Calculated properties

Q: What does DFT-PBEsol give for tetragonal Co<sub>2</sub>SnZr<sub>2</sub> in P4/mbm (ε_[001] = -1.5%, uniaxial)?
A: The D(E) averaged from about 0.2 eV below to about 0.2 eV above E<sub>F</sub> is 0.747 states/eV per atom, the strain energy per atom is 1.292 meV/atom and the σ (uniaxial, tension positive) is -1.938 GPa.